1. CsKLi$_2$Te$_2$ in #99: HSE06 m$_e$* 0.27 m0
2. Ti$_4$Mo in #87: r2SCAN formation enthalpy -0.04 eV/atom